OH-terminated m-HfO2(-111) (terminal OH: 2.3 nm⁻², bridging OH: 2.3 nm⁻²), reacted BuPO3H2 (split into C4H10O3P (on Hf) and H (on O)), coverage 0.76 per nm² | r2SCAN on r2SCAN+rVV10 geometries (remark: other products may be lower) | ΔE_vac relative to the adsorbate-free surface -0.53 eV
asymmetric Σ3 [1-10] tilt boundary joining the (33-2) and (-1 -1 14) planes of two body-centred cubic tungsten grains | r²SCAN (remark: not checked against measurements) | work of separation per unit area 6.46 J/m2
gaseous IrO2(OH)2, name: dihydroxodioxoiridium | binary-encounter-Bethe (BEB) theory on Hartree-Fock orbitals with an ωB97M-V threshold (remark: not checked against measurements; its ionization threshold is unsure; Hartree-Fock's electronic state may differ from DFT's) | maximum total electron ionization cross section σ_max 9.91 Å² | electron kinetic energy at the ionisation cross-section peak (E_peak) 100 eV
4H-SiC [P63mc], interstitial Fe, 4H polytype, charge 0, spin 1, about C3v symmetry, nucleus: Si with 4 C at 1.84 to 1.88 Å, 3.67 Å from the atom with the most spin | PBEsol on HSE06 geometries (remark: the isotropic part lacks core polarization) | isotropic hyperfine constant a(²⁹Si) 6.84 MHz | b(²⁹Si) (A∥ = a + 2b) -0.09 MHz
molecular O2 trapped interstitially in an amorphous In/Ga/Zn oxide, In:Ga:Zn = 1:4:1, charge -1, as a superoxide ion, with O bonded to Ga at 2.09 Å, and O bonded to Ga at 1.99 Å | r²SCAN (remark: a learned potential made the glass) | bond distance R_O–O 1.321 Å | maximum harmonic wavenumber ν̃_max of the defect atoms, host held fixed 1187 cm-1 | ⟨q_Bader⟩ of those O atoms -0.38 e
alpha-beryllium monoxide, F_O center, in its lowest form at each charge | HSE06 (remark: not checked against measurements) | defect relaxation volume in charge state -1 at EF = E_VBM 9.0 Å3 | relaxation volume for q = -1, EF at the CBM 1.0 Å3 | gradient of formation energy against tensile biaxial strain, (001) plane, charge -1, p-type limit (EF at VBM) -117 meV/% | strain sensitivity of the defect formation energy under [100] uniaxial tensile stress, signed minimum over orientations (q = -1, Fermi level at VBM) -48 meV/% | maximum strain derivative of the defect formation energy over orientations, uniaxial tension along [100], charge state -1, Fermi level at the VBM -35 meV/%
amorphous AlF3, reaction Al* + F* + HBr(g) → AlBr* + HF(g) at a top Al atom (originally bonded to 5 F), 1.39 nm² cell | RPBE//r2SCAN+rVV10 (remark: not checked against measurements; one site of one small amorphous model) | reaction energy ΔE for taking up the ligand 0.37 eV
gas-phase reaction SiH2Me2 + HF → SiHMe2F + H2 | ωB97M-V//PBE0-D3(BJ) | reaction enthalpy at 298 K -134.1 kJ mol⁻¹ | free energy change ΔG for the reaction at 298 K, 1 bar -129 kJ mol⁻¹ | free energy change ΔG for the reaction at 500 K, 1 bar -126 kJ mol⁻¹ | free energy change ΔG for the reaction at 700 K, 1 bar -124 kJ mol⁻¹